First-principles data

Within r2SCAN+rVV10, K4OBr2 (space group I4/mmm) is found to have a B0 of 20 GPa. Within r2SCAN, Gd5MgAl4 (space group P4/mmm) is found to have a B0 of 56 GPa.